Simulation summary

Calculations on cubic cesium lead bromide (+1.6% uniaxial strain along [111]) with r²SCAN (remark: doubtful: the result may have an error that comes from the set-up or the analysis) yield an effective mass of electrons of 0.23 m_e.
With LDA, we obtain for GaAlSb2 (#160) (-1.5% uniaxial strain along [0001]) (remark: without LO-TO splitting) a highest phonon wavenumber at q = 0 (without LO–TO splitting) of 331 cm^-1.
With r2SCAN+rVV10, we obtain for WMoS2Se2 (P3m1) (+1% biaxial strain in the (0001) plane) a strain-induced change in total energy of 3.115 meV atom⁻¹ and a mean biaxial stress (tension positive) of 2.547 GPa.
With PET-OMAD-S (machine-learned potential), we obtain for HfZr2TaSi4 (#47) a V/N of 17 Å³/atom.